DFT results

1. ordered InP₀.₅As₀.₅ in Pmn2₁, (100) facet, 6.4 Å film: DFT-PBEsol (remark: doubtful: it includes the strain energy of another functional's geometry) E_surf 0.63 J/m²
2. B2 TiZn in Pm3̄m, (110) facet, 8.8 Å film: DFT-PBEsol average nearest-neighbor distance ⟨dNN⟩ 2.691 angstrom, height difference between the highest and lowest nuclei in the film 7.075 angstrom, minimum atomic pair distance r_min 2.671 angstrom
3. GeSi2C2Sn in P3m1, N substituting for C (next to 3 Si and 1 Sn), 1 in 8: DFT (LDA) average DOS within approximately ±0.4 eV of the Fermi level 0.104 states/eV per atom
4. ordered YTa₀.₅Nb₀.₅O₄ in P2: DFT-PBE (remark: doubtful: it includes the strain energy of another functional's geometry) ΔH_mix relative to YTaO₄ (P2/c) and YNbO₄ (P2/c) 0.411 meV per atom
5. α-HGaO2 in Pnma, (010) surface, 6.0 Å film: DFT-PBEsol height difference between the highest and lowest nuclei in the film 5.024 angstrom, minimum atomic pair distance r_min 1.028 angstrom
6. Ba3CaBi4S8F4, sheet: DFT-PBE (remark: doubtful) IP 5.02 eV
7. CaBe2Ge2-type ThNi₂P₂, (100) facet, 8.1 Å film: DFT-r2SCAN work function Φ 4.00 eV
8. ordered Ga₀.₆Al₀.₄P₀.₂As₀.₈ in R3m: DFT-PBE volume 23.1 Å3/atom